Computed values

formula  symmetry  system  functional  remark  result
cuprite (Cu2O)  -  Zn_Cu center, charge -1  r²SCAN  such values missed their lab check, which had only other elements  initial-state Cu 2p core-level binding energy shift relative to the pristine crystal for an atom 3.8 Å from the defect center -0.61 eV
amorphous InGaZnO_x (In/Ga/Zn molar ratio 1/2/1)  -  O atom (of a hydroxyl; neighbours Ga at 1.87 Å (which has 4 O), Ga at 1.89 Å (5 O); H at 1.016 Å; 1.02 Å from the defect) at interstitial H (charge +1; as a hydroxyl; nearest metals Ga at 2.3 Å, Ga at 2.6 Å, In at 2.7 Å, Ga at 2.8 Å and In at 3.0 Å), 1 eV broadening, energy scale calibrated to ZnO's measured peak  r2SCAN with half a core hole  such values missed their lab check; a learned potential made the glass  O K-edge onset energy (σ = 0.25 Mb) 534.63 eV; intensity-weighted mean energy of the O K-edge absorption (528–548 eV) 540.83 eV; E_peak (O K-edge XAS, peak 1 of 3) 539.5 eV; E_peak (O K-edge XAS, 2nd of 3 peaks) 541.7 eV; hν at O K-edge XAS peak 3 of 3 546.8 eV
h-BN  P63/mmc  Mg on B's site, at the measured lattice, charge 0, spin 1/2, about C1 symmetry, nucleus: N with 2 B at 1.39 to 1.41 Å and 1 Mg at 1.93 Å, 2.72 Å from the atom with the most spin  r2SCAN on HSE06 geometries  in a test radical the isotropic part was over 25% off the all-electron value  isotropic ¹⁴N hfcc 27.9 MHz; ¹⁴N dipolar HFCC A_dip (A∥ = A_iso + 2A_dip) 10.6 MHz
amorphous gallium-zinc oxide (1:5 Ga:Zn)  -  O atom (neighbours Zn at 1.94 Å (which has 4 O), Zn at 1.97 Å (4 O), Zn at 1.98 Å (4 O), Zn at 2.05 Å (3 O); 2.85 Å from the defect) at an O vacancy (charge 0; the missing O was bonded to 4 Zn; nearest metals Zn at 1.3 Å, Zn at 1.7 Å, Zn at 1.8 Å, Zn at 2.9 Å and Zn at 3.5 Å), 1 eV broadening, energy scale calibrated to ZnO's measured peak  LAK with a full core hole on r2SCAN geometries  such values missed their lab check; a learned potential made the glass  O K-edge onset energy (σ = 0.25 Mb) 531.94 eV; intensity-weighted mean energy of the O K-edge absorption (528–548 eV) 538.62 eV; E_peak (O K-edge XAS, peak 1 of 2) 534.6 eV; E_peak (O K-edge XAS, 2nd of 2 peaks) 543.6 eV
Zn2SnO4  P4122  Mg on Zn's site, on the 4a site with 6 O neighbours at a mean 2.13 Å, with the pure elements as reservoirs  r2SCAN with HSE06 band edges  not checked against measurements  formation energy (EF = Eg/2) -2.88 eV; most stable charge state with the Fermi level at midgap 0.00 e
bare GaN(10-10)  -  surface Ga atom (bonded to 3 N, and to N of the adsorbate; 0.1 Å below the adsorbate-free surface's top heavy atom; one of 2 alike) beside reacted SiH(NMe2)3 (split into C4H13N2Si (on Ga and N) and C2H6N (on Ga)), coverage 1.01 per nm²  r2SCAN on r2SCAN+rVV10 geometries  other products may be lower  ground-state q_Bader(Ga) 1.61 e; Bader charge of Ga with the core hole (hole charge included) 1.92 e; initial-state Ga 2p3/2 CLS range over like atoms (max − min) 0.09 eV
amorphous indium-zinc oxide (1:3 In:Zn)  -  Zn atom (bonded to 4 O; 3.93 Å from the defect) at an O vacancy holding two H (charge +2; as one H on metal and a hydroxyl; the missing O was bonded to 1 In and 3 Zn; nearest metals In at 1.9 Å, Zn at 2.2 Å, Zn at 2.2 Å, Zn at 2.3 Å and In at 3.3 Å)  LAK on r2SCAN geometries  such values missed their lab check; a learned potential made the glass  ⁶⁷Zn NQCC (C_Q) 16.5 MHz
amorphous indium-gallium oxide (1:1 In:Ga)  -  Ga atom (bonded to 4 O and 1 H; to 4 O without the defect; 1.62 Å from the defect) at an O vacancy holding two H (charge 0; as two H on metals; the missing O was bonded to 3 Ga; nearest metals Ga at 1.6 Å, Ga at 2.1 Å, Ga at 2.4 Å, In at 3.3 Å and Ga at 3.4 Å)  HSE06 on r2SCAN geometries  such values missed their lab check; a learned potential made the glass; includes a lasting rearrangement of the glass  gallium-71 quadrupolar coupling C_Q -20.2 MHz
underdense amorphous InGaZnO4 of density 4.75 g/cm³  -  O atom (neighbours In at 2.09 Å (which has 5 O), In at 2.12 Å (5 O), In at 2.15 Å (4 O); 2.46 Å from the defect) at an O vacancy (charge 0; the missing O was bonded to 3 In; nearest metals In at 1.7 Å, In at 1.9 Å, In at 2.0 Å, Zn at 3.1 Å and Zn at 3.4 Å), 1 eV broadening, energy scale calibrated to ZnO's measured peak  LAK with a full core hole on r2SCAN geometries  such values missed their lab check; a learned potential made the glass  O K-edge onset energy (σ = 0.25 Mb) 530.21 eV; intensity-weighted mean energy of the O K-edge absorption (528–548 eV) 538.15 eV; E_peak (O K-edge XAS, peak 1 of 4) 531.5 eV; E_peak (O K-edge XAS, 2nd of 4 peaks) 534.5 eV; hν at O K-edge XAS peak 3 of 4 539.0 eV; position of the 4th of 4 absorption peaks at the O K edge 540.9 eV
cubic GaSb  -  Rh_Ga center  DD-RSH-CAM  an unsure finite-size correction; spin-orbit coupling matters here, and is left out; less sure for a partly filled d or f shell; a charge may not be stable  charge-state transition level (−/2−) referenced to the VBM 0.88 eV; charge-state transition level (−/2−) under the CBM 0.14 eV
gas-phase ion-pair formation e⁻ + Co(CO)2(NO)(PMe3) → Co(CO)2(NO)⁻ + PMe3⁺ + e⁻  -  -  ωB97M-V//ωB97X-D3(BJ)  not checked against measurements; spin-contaminated  0 K thermochemical threshold energy 7.81 eV
interstitial O near the interface of HfO2 on GaN(0001)  -  5.4 Å into the GaN from interface 2, the N face, (000-1), of GaN against HfO2, bonded to 4 Ga at charge +2, bonded to 2 Ga + 1 N at charge 0, Fermi level at the VBM of GaN, against O2 molecules  r²SCAN  one site in one model; includes a wider rearrangement of the stack; the defect moves or rebonds away from this site; not checked against measurements  defect formation energy E_f for q = +2 -0.23 eV; defect formation energy E_f for q = +1 0.77 eV
ZrSSe/SnS2 heterobilayer (top/bottom) in AbC/BaC stacking, upper layer Se-Zr-S bottom to top  -  sites lettered from the bottom, anions in capitals, strained to a common lattice  LDA  not checked against measurements  VBM relative to the vacuum level above -5.892 eV; conduction band edge with respect to the vacuum level above the slab -5.485 eV
HfZrO4  Pc  Rh on Hf's site, net spin 2 μB at charge +1 and 1 μB at charge 0  r²SCAN  this method missed its lab check  charge-state transition level (+/0) referenced to the VBM 0.65 eV; charge-state transition level (+/0) under the CBM 3.82 eV
OH-terminated α-cristobalite SiO2(101) with 4.9 single Si-OH groups per nm²  -  band of the Si-O stretch of OH bonded to Si (mixed with the motion of the slab's own bonds; one mode per cell) at the reacting site before the step O-HfCl3* + H2Se → O-HfCl2(SeH)* + HCl (earlier: HfCl4 binds at O-H and loses Cl as HCl), 1.6 nm² cell  HSE06-D3(BJ)  not checked against measurements  infrared band strength per cell for out-of-plane polarisation 10 km/mol
AlSb  F-43m  Sb on Al's site at the Al core of the 90° Shockley partial, Burgers vector 1/6⟨112⟩, line along ⟨110⟩, glide plane (111), core structure: glide set, with the double-period reconstruction, one defect per 17.5 Å of line  r²SCAN  this method missed its lab check in Si  dislocation binding energy of the defect with charge 0, positive if attractive 0.55 eV
alpha-Al2O3  R-3c, #167  Pt_Al center, net spin 1 μB at charge -2 and 0 μB at charge -3  r2SCAN + one-dimensional multiphonon theory with HSE06 coupling  one charge is never the lowest (negative U); depends on where the coupling is taken; such values missed their lab check badly, and real capture can be far faster  σn (direct multiphonon, 300 K, q = -2) 4.7e-21 cm²
elementary step CH3C* + * → CH2C* + H* on Ni2Al3(10-11) with Al termination  -  -  rev-vdW-DF2  this method missed its lab check  ETS − EIS, with the adsorbed reactant as initial state 1.29 eV
ZrSiO4  I41/amd  Ba on Zr's site  HSE  -  closest barium–oxygen distance, charge state 0 2.34 Å; off-center distance of the Ba dopant, charge state 0 0.01 Å; closest barium–oxygen distance, charge state -1 2.35 Å; off-center distance of the Ba dopant, charge state -1 0.03 Å; closest barium–oxygen distance, charge state -2 2.39 Å; off-center distance of the Ba dopant, charge state -2 0.00 Å
hydroxylated anatase TiO2(001) surface (4.7 terminal OH/nm²)  -  surface O atom (bonded to H, and to C of the adsorbate; accepting an H bond from O, donating an H bond to O; 1.4 Å above the adsorbate-free surface's top heavy atom) beside reacted butanal (turned into C4H9O2 (with OH from the slab, on Ti)), coverage 0.78 per nm²  r2SCAN ΔSCF on r2SCAN+rVV10 geometries  the real surface's full reconstruction is left out; other products may be lower  O 1s core-level binding energy (CLBE, from the surface's pre-adsorption vacuum level, aligned to one measured peak) 538.36 eV; EB(O 1s) − EB(substrate O 1s) 2.71 eV; initial-state part of BE(O 1s) − BE(substrate O 1s) 0.63 eV; O 1s XPS shift due to final-state effects, measured from the substrate's own peak 2.08 eV
slab model of the tetragonal ZrO2 (001) surface (P42/nmc, free-standing, 4 cation layers)  -  indexed on a 3.6 × 3.6 × 5.2 Å cell, with 2 H2O taken up on each face per 26 Å² cell  HSE06 on r2SCAN+rVV10 geometries  this method missed its lab check; it may have no barrier to the lower form; sensitive to the arrangement of H; only metastable; the k-mesh can miss a band edge  ionization energy (IE) from the bulk VBM to the mean vacuum level of the two faces 6.05 eV
hexagonal La2O3  -  Zr_La-Hf_La pair, charge 0, on the O site with 4 La at 2.37 to 2.45 Å, atom: Zr with 5 O at 2.08 to 2.18 Å, part of the defect  PBEsol ΔSCF on r2SCAN geometries  such values missed their lab check, which had only other elements  Zr 3d core-level binding energy shift relative to substitutional Zr on the La site in charge state +1 -1.39 eV
thermal ALD of CuAl2 on Al/Cu-terminated θ-CuAl2(101) from [CuI]3, then Al(CH3CH(CH2)CH3)3  -  doses: 10 Pa for 2 s then 100 Pa for 10 s, with 5 s purges  a mean-field microkinetic model on RPBE//rev-vdW-DF2 (worse than guessing on published processes)  this model missed its lab check; growth may be false or begin too cold, as the functionals may put it too far downhill; growth from the precursor alone may be false; saturation is unsure, as dense layers rebuild the surface; unlimited, CVD-like growth from an endless supply of gas, off the film's composition  net GPC (Al, 300 °C) 0.00 atoms/nm²; net GPC (Cu, 300 °C) 1.6 atoms/nm²; net GPC (Al, 400 °C) 0.00 atoms/nm²; net GPC (Cu, 400 °C) 17 atoms/nm²
bixbyite (Ia-3) In2O3 with a hydroxylated (111) face carrying bridging OH at an areal density of 3.4 nm⁻²  -  C atom (in C2F3O2; bonded to 2 O and C) of the adsorbed product of the step OH* + CF3COOH → O2CCF3* + H2O, coverage 0.56 per nm²  HSE06 ΔSCF on r2SCAN+rVV10 geometries  not checked against measurements; the product may have lower forms; less sure, as electrons probably drifted into a level that the hole pulls down  C 1s BE shift (reference: C attached to C and 2 O in CF3COOH vapor) -2.86 eV